Relaxed structures from a DFT study of Ni(CH2CHCH2) adsorbed on Ni-terminated δ-Ni2Si(100) (axes b < a < c) precovered with 8.6 SiCl per nm²

They can include metastable forms and reference structures, such as a clean host or a free molecule. Learned potentials proposed many of the starting structures, and made any amorphous part.

A slab (C3Cl9H5Ni49Si33), relaxed in rev-vdW-DF2 with the first 32 atoms held:
99
Lattice="10.2355 0 0 -0.551 10.2207 0 0 0 27.5" pbc="T T F"
Ni 0.311 1.679 6
Ni 7.85 4.234 6
Ni 5.154 6.789 6
Ni 2.457 9.344 6
Ni 4.737 0.949 6.646
Ni 2.041 3.504 6.646
Ni 9.58 6.059 6.646
Ni 6.883 8.614 6.646
Si 9.008 0.055 6.872
Si 6.311 2.61 6.872
Si 3.615 5.165 6.872
Si 0.918 7.72 6.872
Si 2.542 1.332 7.232
Si -0.155 3.887 7.232
Si 7.384 6.443 7.232
Si 4.687 8.998 7.232
Ni 8.507 2.226 7.459
Ni 5.81 4.782 7.459
Ni 3.114 7.337 7.459
Ni 0.417 9.892 7.459
Ni 6.777 0.401 8.104
Ni 4.081 2.956 8.104
Ni 1.384 5.511 8.104
Ni 8.923 8.067 8.104
Ni 0.762 2.154 8.508
Ni 8.3 4.709 8.508
Ni 5.604 7.264 8.508
Ni 2.907 9.819 8.508
Ni 9.268 0.329 9.154
Ni 6.571 2.884 9.154
Ni 3.874 5.439 9.154
Ni 1.178 7.994 9.154
Si 4.986 1.209 9.327
Si 2.297 3.767 9.336
Si 9.83 6.325 9.253
Si 7.133 8.886 9.345
Si 8.759 2.512 9.69
Si 6.083 5.051 9.684
Si 3.384 7.603 9.748
Si 0.667 10.174 9.75
Ni 0.1 4.152 9.929
Ni 7.635 6.713 9.936
Ni 2.796 1.601 9.965
Ni 4.944 9.267 9.972
Ni 7.195 0.93 10.609
Ni 4.584 3.396 10.594
Ni 1.819 5.98 10.565
Ni 9.373 8.53 10.579
Ni 0.257 1.744 11.06
Ni 7.808 4.202 11.05
Ni 5.226 6.733 11.055
Ni 2.442 9.329 11.058
Ni 9.573 6.052 11.484
Ni 4.689 0.901 11.639
Ni 2.017 3.508 11.646
Si 8.994 0.138 11.742
Si 3.702 5.146 11.737
Ni 6.886 8.588 11.657
Si 6.272 2.586 11.952
Si 0.927 7.722 11.96
Si 2.448 1.28 12.245
Si -0.207 3.862 12.21
Si 7.355 6.383 12.218
Si 4.636 8.897 12.254
Ni 3.108 7.249 12.381
Ni 0.347 9.876 12.41
Ni 8.4 2.381 12.787
Ni 5.959 4.687 12.837
Ni 1.201 5.578 13.048
Ni 6.725 0.348 13.077
Ni 4.028 2.927 13.059
Ni 9.011 7.861 13.069
Si 4.893 1.141 14.011
Si 2.164 3.813 14.012
Si 7.188 8.757 14.001
Si 7.853 4.235 14.079
Si 9.526 5.963 14.193
Si 2.969 6.304 14.397
Si 9.607 9.671 14.388
Si 8.371 0.96 14.545
Si 4.538 4.539 14.625
Cl 1.206 2.795 15.553
Cl 6.271 7.757 15.592
Cl 4.051 0.281 15.688
Cl 7.584 3.864 16.131
Cl 9.809 6.178 16.263
Cl 2.739 7.185 16.262
Cl 0.052 9.491 16.474
Cl 7.799 0.839 16.695
Cl 4.486 4.016 16.654
Ni 8.471 9.551 17.756
H 8.739 7.243 18.55
H 6.496 8.386 18.633
C 9.15 8.149 19.005
C 7.017 9.236 19.087
H -0.018 8.126 19.23
H 6.388 10.078 19.38
C 8.302 9.077 19.647
H 8.7 9.81 20.355

A slab (C3Cl9H5Ni49Si33), relaxed in rev-vdW-DF2 with the first 32 atoms held:
99
Lattice="10.2355 0 0 -0.551 10.2207 0 0 0 27.5" pbc="T T F"
Ni 0.311 1.679 6
Ni 7.85 4.234 6
Ni 5.154 6.789 6
Ni 2.457 9.344 6
Ni 4.737 0.949 6.646
Ni 2.041 3.504 6.646
Ni 9.58 6.059 6.646
Ni 6.883 8.614 6.646
Si 9.008 0.055 6.872
Si 6.311 2.61 6.872
Si 3.615 5.165 6.872
Si 0.918 7.72 6.872
Si 2.542 1.332 7.232
Si -0.155 3.887 7.232
Si 7.384 6.443 7.232
Si 4.687 8.998 7.232
Ni 8.507 2.226 7.459
Ni 5.81 4.782 7.459
Ni 3.114 7.337 7.459
Ni 0.417 9.892 7.459
Ni 6.777 0.401 8.104
Ni 4.081 2.956 8.104
Ni 1.384 5.511 8.104
Ni 8.923 8.067 8.104
Ni 0.762 2.154 8.508
Ni 8.3 4.709 8.508
Ni 5.604 7.264 8.508
Ni 2.907 9.819 8.508
Ni 9.268 0.329 9.154
Ni 6.571 2.884 9.154
Ni 3.874 5.439 9.154
Ni 1.178 7.994 9.154
Si 2.299 3.768 9.25
Si 9.828 6.335 9.25
Si 5.002 1.212 9.329
Si 7.148 8.895 9.451
Si 8.749 2.494 9.712
Si 6.081 5.051 9.721
Si 3.373 7.648 9.652
Si 0.665 10.147 9.771
Ni 2.805 1.587 9.924
Ni 0.109 4.169 9.893
Ni 7.636 6.712 9.957
Ni 4.96 9.282 9.991
Ni 4.534 3.469 10.626
Ni 1.892 6.045 10.622
Ni 9.305 8.578 10.642
Ni 7.339 0.806 10.747
Ni 5.057 6.769 10.915
Ni 0.243 1.702 11.019
Ni 7.87 4.23 11.073
Ni 2.518 9.274 11.084
Ni 2.049 3.477 11.477
Ni 9.654 6.061 11.502
Ni 4.775 1.036 11.616
Si 6.371 2.643 11.813
Ni 6.8 8.505 11.826
Si 0.967 7.738 11.925
Si 3.558 5.178 11.964
Si 10.026 3.848 12.137
Si 2.561 1.316 12.205
Si 7.55 6.352 12.238
Si 8.372 10.145 12.223
Si 4.643 9.082 12.26
Ni 0.423 9.939 12.343
Ni 5.783 4.85 12.484
Ni 8.541 2.174 12.671
Ni 3.126 7.292 12.828
Ni 1.362 5.29 13.024
Ni 3.89 3.066 13.131
Ni 9.09 8.015 13.102
Si 5.41 6.965 13.194
Ni 6.579 0.516 13.439
Ni 2.919 9.845 13.529
Si 0.326 1.59 13.556
Si 9.736 6.092 13.904
Si 1.854 3.356 14.13
Si 4.63 1.337 14.43
Si 5.532 3.879 14.487
Si 7.358 2.406 14.558
H 1.144 8.239 14.721
C 2.756 6.835 14.791
C 2.217 8.151 14.904
H 2.027 6.037 14.981
Si 8.899 8.796 15.159
H 3.69 6.616 15.307
Cl 5.99 7.438 15.287
Si 6.689 9.626 15.282
Cl 8.657 5.085 15.362
C 2.856 9.275 15.468
Cl 0.339 0.423 15.684
H 3.831 9.124 15.937
H 2.216 9.98 15.994
Cl 1.69 3.582 16.214
Cl 5.137 4.718 16.349
Cl 4.487 1.603 16.513
Cl 8.029 2.236 16.53
Cl 9.384 7.868 16.973
Cl 6.177 9.633 17.323

A slab (C3Cl9H5Ni49Si33), relaxed in rev-vdW-DF2 with the first 32 atoms held:
99
Lattice="10.2355 0 0 -0.551 10.2207 0 0 0 27.5" pbc="T T F"
Ni 0.311 1.679 6
Ni 7.85 4.234 6
Ni 5.154 6.789 6
Ni 2.457 9.344 6
Ni 4.737 0.949 6.646
Ni 2.041 3.504 6.646
Ni 9.58 6.059 6.646
Ni 6.883 8.614 6.646
Si 9.008 0.055 6.872
Si 6.311 2.61 6.872
Si 3.615 5.165 6.872
Si 0.918 7.72 6.872
Si 2.542 1.332 7.232
Si -0.155 3.887 7.232
Si 7.384 6.443 7.232
Si 4.687 8.998 7.232
Ni 8.507 2.226 7.459
Ni 5.81 4.782 7.459
Ni 3.114 7.337 7.459
Ni 0.417 9.892 7.459
Ni 6.777 0.401 8.104
Ni 4.081 2.956 8.104
Ni 1.384 5.511 8.104
Ni 8.923 8.067 8.104
Ni 0.762 2.154 8.508
Ni 8.3 4.709 8.508
Ni 5.604 7.264 8.508
Ni 2.907 9.819 8.508
Ni 9.268 0.329 9.154
Ni 6.571 2.884 9.154
Ni 3.874 5.439 9.154
Ni 1.178 7.994 9.154
Si 4.984 1.21 9.334
Si 2.298 3.766 9.344
Si 9.835 6.326 9.273
Si 7.127 8.888 9.32
Si 8.759 2.507 9.716
Si 6.076 5.062 9.688
Si 3.371 7.604 9.749
Si 0.676 10.167 9.738
Ni 0.103 4.154 9.93
Ni 7.639 6.725 9.916
Ni 2.799 1.602 9.974
Ni 4.933 9.265 9.961
Ni 7.181 0.915 10.598
Ni 4.592 3.401 10.605
Ni 1.805 5.997 10.587
Ni 9.391 8.512 10.586
Ni 0.31 1.727 11.029
Ni 7.815 4.241 11.026
Ni 5.207 6.762 11.047
Ni 2.425 9.32 11.073
Ni 9.571 6.062 11.52
Ni 6.855 8.634 11.632
Si 9.016 0.095 11.703
Ni 4.697 0.89 11.655
Ni 2.051 3.502 11.663
Si 3.681 5.17 11.721
Si 6.28 2.57 11.956
Si 0.914 7.72 12.023
Si -0.159 3.828 12.199
Si 7.335 6.446 12.181
Si 2.462 1.269 12.256
Si 4.612 8.905 12.25
Ni 3.089 7.256 12.426
Ni 0.346 9.882 12.44
Ni 8.463 2.225 12.513
Ni 5.888 4.722 12.677
Ni 6.734 0.373 13.133
Ni 4.051 2.906 13.081
Ni 1.206 5.545 13.085
Ni 8.963 7.936 13.098
Si 7.913 4.205 13.605
Si 4.884 1.125 14.042
Si 2.222 3.804 14.048
Si 7.079 8.697 13.976
Si 9.471 5.967 14.142
Si 2.957 6.286 14.441
Si 9.53 9.848 14.39
Si 4.626 4.592 14.551
Si 8.216 1.066 14.673
Cl 6.071 7.583 15.417
Cl 1.351 2.804 15.646
Cl 4.039 0.191 15.675
Cl 8.038 2.97 15.793
Cl 9.404 6.029 16.255
Cl 2.585 6.987 16.366
Cl 0.164 9.501 16.371
Cl 5.035 4.161 16.554
Cl 7.667 0.173 16.857
Ni 8.759 9.325 17.854
H 9.752 7.228 18.713
H 7.266 7.704 18.913
C -0.333 8.244 19.09
H 0.706 8.545 19.236
C 7.553 8.687 19.301
H 6.733 9.332 19.62
C 8.866 8.925 19.764
H 9.082 9.777 20.415

A slab (C3Cl9H5Ni49Si33), relaxed in rev-vdW-DF2 with the first 32 atoms held:
99
Lattice="10.2355 0 0 -0.551 10.2207 0 0 0 27.5" pbc="T T F"
Ni 0.311 1.679 6
Ni 7.85 4.234 6
Ni 5.154 6.789 6
Ni 2.457 9.344 6
Ni 4.737 0.949 6.646
Ni 2.041 3.504 6.646
Ni 9.58 6.059 6.646
Ni 6.883 8.614 6.646
Si 9.008 0.055 6.872
Si 6.311 2.61 6.872
Si 3.615 5.165 6.872
Si 0.918 7.72 6.872
Si 2.542 1.332 7.232
Si -0.155 3.887 7.232
Si 7.384 6.443 7.232
Si 4.687 8.998 7.232
Ni 8.507 2.226 7.459
Ni 5.81 4.782 7.459
Ni 3.114 7.337 7.459
Ni 0.417 9.892 7.459
Ni 6.777 0.401 8.104
Ni 4.081 2.956 8.104
Ni 1.384 5.511 8.104
Ni 8.923 8.067 8.104
Ni 0.762 2.154 8.508
Ni 8.3 4.709 8.508
Ni 5.604 7.264 8.508
Ni 2.907 9.819 8.508
Ni 9.268 0.329 9.154
Ni 6.571 2.884 9.154
Ni 3.874 5.439 9.154
Ni 1.178 7.994 9.154
Si 4.994 1.217 9.324
Si 2.3 3.779 9.272
Si 9.834 6.334 9.253
Si 7.146 8.896 9.396
Si 8.767 2.508 9.68
Si 6.086 5.046 9.685
Si 3.374 7.63 9.675
Si 0.666 10.159 9.777
Ni 2.795 1.605 9.921
Ni 0.112 4.168 9.919
Ni 7.633 6.713 9.942
Ni 4.951 9.275 9.959
Ni 4.525 3.512 10.647
Ni 9.33 8.566 10.646
Ni 7.34 0.85 10.719
Ni 1.914 6.04 10.66
Ni 5.068 6.688 10.934
Ni 0.219 1.736 11.062
Ni 7.832 4.191 11.075
Ni 2.494 9.26 11.102
Ni 2.073 3.52 11.522
Ni 9.622 6.07 11.469
Ni 4.745 0.995 11.599
Ni 6.775 8.536 11.707
Si 6.308 2.586 11.764
Si 0.908 7.707 11.991
Si 3.536 5.152 12.111
Si 8.418 10.196 12.125
Si 2.525 1.319 12.19
Si -0.144 3.903 12.185
Si 7.53 6.433 12.216
Si 4.64 9.063 12.22
Ni 0.42 9.928 12.361
Ni 5.801 4.838 12.626
Ni 8.634 2.216 12.825
Ni 3.109 7.307 12.807
Ni 1.232 5.449 13.094
Ni 8.934 8.029 13.122
Ni 3.92 2.945 13.158
Si 5.319 6.962 13.195
Ni 6.835 0.325 13.339
Si 7.736 4.146 13.503
Ni 3.049 9.948 13.555
Si 0.434 1.526 13.754
Si 1.845 3.443 14.102
Si -0.288 6.58 14.463
Si 4.91 1.258 14.554
Si 5.474 3.704 14.578
Si 7.563 9.035 14.598
Si 7.313 2.026 14.709
H 1.256 8.453 14.663
C 2.849 6.96 14.768
C 2.318 8.294 14.868
H 2.144 6.156 14.996
Cl 5.957 7.457 15.22
H 3.762 6.762 15.33
Cl 8.479 5.09 15.352
C 2.97 9.36 15.501
Cl 0.495 0.533 15.61
H 3.925 9.154 15.985
H 2.339 10.092 16.002
Cl 1.858 3.684 16.193
Cl 5.215 4.631 16.404
Cl 0.163 7.018 16.507
Cl 8.058 2.196 16.62
Cl 4.82 1.414 16.682
Cl 7.733 9.184 16.707

A slab (C3Cl9H5Ni49Si33), relaxed in rev-vdW-DF2 with the first 32 atoms held:
99
Lattice="10.2355 0 0 -0.551 10.2207 0 0 0 27.5" pbc="T T F"
Ni 0.311 1.679 6
Ni 7.85 4.234 6
Ni 5.154 6.789 6
Ni 2.457 9.344 6
Ni 4.737 0.949 6.646
Ni 2.041 3.504 6.646
Ni 9.58 6.059 6.646
Ni 6.883 8.614 6.646
Si 9.008 0.055 6.872
Si 6.311 2.61 6.872
Si 3.615 5.165 6.872
Si 0.918 7.72 6.872
Si 2.542 1.332 7.232
Si -0.155 3.887 7.232
Si 7.384 6.443 7.232
Si 4.687 8.998 7.232
Ni 8.507 2.226 7.459
Ni 5.81 4.782 7.459
Ni 3.114 7.337 7.459
Ni 0.417 9.892 7.459
Ni 6.777 0.401 8.104
Ni 4.081 2.956 8.104
Ni 1.384 5.511 8.104
Ni 8.923 8.067 8.104
Ni 0.762 2.154 8.508
Ni 8.3 4.709 8.508
Ni 5.604 7.264 8.508
Ni 2.907 9.819 8.508
Ni 9.268 0.329 9.154
Ni 6.571 2.884 9.154
Ni 3.874 5.439 9.154
Ni 1.178 7.994 9.154
Si 4.989 1.214 9.331
Si 2.291 3.768 9.349
Si 7.134 8.877 9.346
Si 9.836 6.33 9.412
Si 8.789 2.502 9.686
Si 6.068 5.079 9.686
Si 3.379 7.608 9.744
Si 0.675 10.171 9.744
Ni 2.805 1.607 9.963
Ni 0.108 4.167 9.984
Ni 7.648 6.719 9.983
Ni 4.948 9.274 9.961
Ni 7.209 0.928 10.598
Ni 4.583 3.419 10.601
Ni 1.787 6.007 10.622
Ni 9.395 8.494 10.618
Ni 7.8 4.184 10.902
Ni 0.343 1.774 11.023
Ni 5.245 6.827 11.03
Ni 2.464 9.349 11.036
Ni 4.713 0.917 11.647
Si 9.069 0.147 11.675
Ni 2.113 3.533 11.691
Si 3.7 5.233 11.683
Ni 6.917 8.685 11.69
Ni 9.484 5.953 11.761
Si 6.295 2.594 11.922
Si 0.921 7.723 11.966
Si 2.501 1.296 12.259
Si -0.038 3.821 12.279
Si 7.314 6.552 12.278
Si 4.661 8.953 12.255
Ni 3.125 7.33 12.392
Ni 0.403 9.903 12.376
Ni 8.505 2.286 12.569
Ni 5.863 4.784 12.574
Ni 6.753 0.415 13.086
Ni 4.101 2.919 13.089
Si 7.971 4.365 13.221
Ni 1.331 5.627 13.202
Ni 9.053 8.012 13.202
Si 4.97 1.181 14.057
Si 2.312 3.835 14.079
Si 7.219 8.904 14.08
Si 3.18 6.367 14.38
Si 9.698 9.912 14.377
Si 8.39 1.15 14.507
Si 4.741 4.591 14.513
Si -0.219 6.504 14.525
Cl 8.468 4.891 15.289
Cl 1.43 2.942 15.735
Cl 6.387 7.98 15.747
Cl 4.206 0.357 15.786
Cl 0.328 9.804 16.306
Cl 3.169 7.172 16.425
Cl 7.955 1.692 16.473
Cl 5.318 4.171 16.472
Cl -0.047 6.566 16.87
Ni 1.487 7.878 17.729
H 2.341 10.068 18.555
H 3.747 8.888 18.798
C 2.67 9.062 18.835
H 0.006 9.319 19.139
C 0.449 8.347 19.374
C 1.838 8.228 19.615
H -0.24 7.592 19.757
H 2.248 7.38 20.171

A slab (C3Cl9H5Ni49Si33), relaxed in rev-vdW-DF2 with the first 32 atoms held:
99
Lattice="10.2355 0 0 -0.551 10.2207 0 0 0 27.5" pbc="T T F"
Ni 0.311 1.679 6
Ni 7.85 4.234 6
Ni 5.154 6.789 6
Ni 2.457 9.344 6
Ni 4.737 0.949 6.646
Ni 2.041 3.504 6.646
Ni 9.58 6.059 6.646
Ni 6.883 8.614 6.646
Si 9.008 0.055 6.872
Si 6.311 2.61 6.872
Si 3.615 5.165 6.872
Si 0.918 7.72 6.872
Si 2.542 1.332 7.232
Si -0.155 3.887 7.232
Si 7.384 6.443 7.232
Si 4.687 8.998 7.232
Ni 8.507 2.226 7.459
Ni 5.81 4.782 7.459
Ni 3.114 7.337 7.459
Ni 0.417 9.892 7.459
Ni 6.777 0.401 8.104
Ni 4.081 2.956 8.104
Ni 1.384 5.511 8.104
Ni 8.923 8.067 8.104
Ni 0.762 2.154 8.508
Ni 8.3 4.709 8.508
Ni 5.604 7.264 8.508
Ni 2.907 9.819 8.508
Ni 9.268 0.329 9.154
Ni 6.571 2.884 9.154
Ni 3.874 5.439 9.154
Ni 1.178 7.994 9.154
Si 2.284 3.793 9.241
Si 5.014 1.21 9.313
Si 7.148 8.86 9.319
Si 9.815 6.362 9.508
Si 6.066 5.114 9.655
Si 3.402 7.581 9.671
Si 8.745 2.495 9.762
Si 0.723 10.138 9.75
Ni 2.814 1.634 9.862
Ni 0.07 4.184 9.94
Ni 4.934 9.223 9.969
Ni 7.65 6.683 10.153
Ni 7.197 0.848 10.526
Ni 4.615 3.521 10.625
Ni 1.852 6.017 10.597
Ni 9.368 8.595 10.599
Ni 7.669 4.254 11
Ni 0.31 1.568 11.066
Ni 5.091 6.706 11.128
Ni 2.506 9.054 11.191
Ni 4.672 0.853 11.527
Ni 2.006 3.514 11.474
Ni 6.919 8.652 11.543
Si 0.731 7.511 11.858
Si 3.529 5.199 11.981
Si 2.467 1.275 12.06
Si 6.168 2.525 12.079
Si 8.983 0.056 12.192
Ni 8.422 2.243 12.184
Si -0.12 3.705 12.185
Si 4.803 8.963 12.298
Ni 9.168 5.737 12.4
Ni 0.48 9.787 12.521
Si 7.075 6.624 12.573
Ni 3.977 2.826 12.911
Ni 6.795 0.44 12.967
Ni 5.615 4.814 13.019
Ni 1.359 5.521 13.148
Ni 8.893 8.147 13.082
Ni 3.474 7.295 13.207
Si 7.786 4.112 13.393
Si 2.436 9.31 13.543
Si 2.025 3.403 13.82
Ni 6.458 8.421 14.028
Si -0.304 6.551 14.386
Si 5.299 6.566 14.51
Si 0.211 8.898 14.609
Si 4.378 3.967 14.794
Cl 3.691 0.405 14.999
C 7.051 0.572 14.972
H 6.34 1.403 15.027
Cl 0.794 2.22 14.991
H 8.101 0.871 15.064
Si 2.19 7.412 15.139
Cl 8.02 3.603 15.389
Si 2.434 5.158 15.446
C 6.136 9.621 15.708
H 8.125 8.865 15.837
C 7.078 8.631 15.982
H 5.109 9.503 16.063
Cl 9.309 6.229 16.343
Cl 4.907 2.897 16.501
Cl -0.072 9.756 16.478
Cl 5.433 6.084 16.594
H 6.868 7.831 16.679
Cl 2.777 8.129 17.033
Cl 1.759 4.476 17.284
